Calculated properties

At the r2SCAN, without spin-orbit coupling level, ScInF6 (space group R-3) shows an electron effective mass m* of 0.72 m₀.